freestanding ($\bar{1}$11)-oriented monoclinic Hf$_{0.5}$Zr$_{0.5}$O$_2$ (P21/c) thin film with a thickness of 8 cation layers, interleaved Hf and Zr atomic planes, adsorbate-free by r²SCAN+rVV10 (remark: this method missed its lab check) => percentage change from bulk in the separation of cation layers 7 and 8 (labelled from the surface whose vacuum level is higher) 0.6 %
a free-standing (001) film of 12 cation layers cut from polar orthorhombic (Pca21) HfO2, polar axis c, 1×2 cell, with 1 × (O²⁻ added on the positive face and O²⁻ taken off on the negative face) per 52 Å² cell by r²SCAN+rVV10 (remark: not checked against measurements) => relative change in interlayer spacing from the bulk value for cation layers 7 and 8 (layer 1 at the positive face of the polarisation) 0.0 %, relative change in interlayer spacing from the bulk value for cation layers 8 and 9 (layer 1 at the positive face of the polarisation) -0.1 %, relative change in interlayer spacing from the bulk value for cation layers 9 and 10 (layer 1 at the positive face of the polarisation) 0.0 %, relative change in interlayer spacing from the bulk value for cation layers 10 and 11 (layer 1 at the positive face of the polarisation) 0.5 %, relative change in interlayer spacing from the bulk value for cation layers 11 and 12 (layer 1 at the positive face of the polarisation) 7.2 %